Computed values

Q: What does transition-state theory with Eckart tunneling on PW6B95-D3(BJ)//ωB97X-D3(BJ) give for the gas-phase ligand exchange SnH(CH3)3 + AlH3 → SnH2(CH3)2 + AlH2(CH3) (remark: not checked against measurements)?
A: The log10 of the rate constant in cm³ molecule⁻¹ s⁻¹ (100 °C, high-pressure limit) is -16.5, the log10 of the rate constant in cm³ molecule⁻¹ s⁻¹ (200 °C, high-pressure limit) is -15.9, the log10 of the rate constant in cm³ molecule⁻¹ s⁻¹ (300 °C, high-pressure limit) is -15.5 and the log10 of the rate constant in cm³ molecule⁻¹ s⁻¹ (400 °C, high-pressure limit) is -15.2.

Task: estimate the HSE06-D3(BJ)//r²SCAN+rVV10 result for the reaction InCl3(g) → InCl2* + Cl* (dissociative adsorption) at neighbouring atoms of two dimers in one row (bare Si and bare Si) on otherwise H-covered Si(001)-2×1 (2.36 nm² cell) (remark: not checked against measurements).
Answer: reaction energy (from the separated reactants to the product) -3.45 eV

Q: What does r²SCAN on r²SCAN+rVV10 geometries give for a surface O atom (bonded to H and Hf, and to Mg of the adsorbate; 0.2 Å below the adsorbate-free surface's top heavy atom) beside the adsorbed product of the step O-H* + MgCp2 → O-Mg(C5H5)* + CpH on HfO$_{2}$($\bar{1}$11) (monoclinic, hydroxylated, 2.3 terminal OH + 2.3 bridging OH + 2.3 H$_{2}$O per nm²) (θ = 0.76 nm⁻²) (remark: the product may have lower forms)?
A: The Bader charge of O (ground state) is -1.39 e and the Bader charge of O (with the core hole, counting its charge) is -0.85 e.

Task: estimate the harmonic transition-state theory on rev-vdW-DF2 result for the reaction Co(Me-amd)2* → Co(Me-amd)* + Me-amd* on Si-terminated CoSi2(111) precovered with 2.0 Me-amd per nm² (1.49 nm² cell, Me-amd: N,N'-dimethylacetamidinate) (remark: this method missed its lab check on clean surfaces' barriers; the layer rearranges into a higher form than its reference, and a lower one may exist; no saddle was found on the path; may be too fast, as any rise to the separated fragments isn't counted).
Answer: log10 of the forward rate constant in s⁻¹ (200 °C) 11.7, log10 of the forward rate constant in s⁻¹ (300 °C) 12.0, log10 of the forward rate constant in s⁻¹ (400 °C) 12.1 and log10 of the reaction probability per collision from the gas (300 °C, if the layer doesn't block it) 0.0

Q: What does r²SCAN on r²SCAN+rVV10 geometries give for the reaction P-O + H2S → P-SH + H-O of one molecule with one P-O bond in B/P co-doped amorphous silica (3 B and 2 P per 14 Si, Si$_{28}$B$_{6}$P$_{4}$O$_{75}$ supercell) (minimum over the sampled bonds of this type) (remark: the same calculation in r2SCAN+rVV10 missed its lab check on reaction energies; the glass is a bond-switching model)?
A: The reaction energy (from the free gas and the empty glass, negative if favourable) is 0.24 eV.

Q: What does rev-vdW-DF2 give for CH$_{3}$ on Rh(111) at an initial Cp coverage of 1.9 nm⁻² (1.57 nm² surface supercell)?
A: The shortest bond from adsorbate C to surface Rh is 2.09 Å and the C-H bond length within the adsorbate is 1.10 Å.

Q: What does RPBE on r²SCAN geometries give for Si migration by the vacancy mechanism in Ta2AlC [P63/mmc] (on Al's site, paired with a vacancy of Al) (remark: not checked against measurements; activation energies built on it missed their lab check)?
A: The migration barrier (within the (001) plane) is 0.70 eV and the top of the highest hop in which the guest moves (above the lowest guest-vacancy pair) is 0.48 eV.

Q: What does r2SCAN give for In-site Cd at the 30° P-core Shockley partial in cubic indium phosphide (InP) [F$\bar{4}$3m] (Burgers vector 1/6⟨112⟩, line along ⟨110⟩, glide plane (111), core structure: glide set, with its core atoms paired along the line, one defect per 16.7 Å of line) (remark: this method missed its lab check in Si; includes the potential of a charged line, which depends on the cell)?
A: The binding energy to the dislocation (positive if they attract, charge -1) is 0.38 eV.